{"formula": "InSnCrF6", "sg": "P3", "xc": "DD-RSH-CAM", "total magnetic moment per atom [μ_B/atom]": 0.33}
{"formula": "Ni1 O4 Zn2", "sg": "Imma", "case": "biaxial ε_∥ = -0.75%, (010) plane", "xc": "GGA-PBEsol", "remark": "doubtful: the average over energy may be far from the value at the Fermi level itself, and can even change the other way", "mean density of states in a window of roughly ±0.4 eV centred on E_F [states/eV per atom]": 0.378}
{"formula": "LiIn3As2S2", "sg": "P-4m2", "xc": "BEEF-vdW", "volume [Å^3/atom]": 26.6}
{"formula": "Ni1 Pt1 Ru1 Ta1", "sg": "Pmmm", "xc": "GGA-PBEsol", "mean density of states in a window of roughly ±0.2 eV centred on E_F [states/eV per atom]": 0.770, "⟨v_F⟩ [10⁵ m/s]": 2.838}
{"formula": "Ca1 F1 O1", "sg": "C2/m", "case": "biaxial ε_∥ = +2.4%, (001) plane", "xc": "PBEsol+D3(BJ)-ATM", "volume [Å^3/atom]": 12.9}
{"formula": "TaNi2Si2", "sg": "I4/mmm", "xc": "GGA-PBEsol", "incompressibility [GPa]": 218}
{"formula": "C1 Cl3 F3 Sn1", "sg": "C2/m", "xc": "r2SCAN+D3(BJ)", "volume [Å^3/atom]": 23.6}
{"formula": "SrPbF6", "sg": "R-3", "xc": "PET-MAD-S 1.6 (machine-learned potential)", "remark": "without LO-TO splitting", "highest Γ-point phonon frequency [cm^-1]": 570}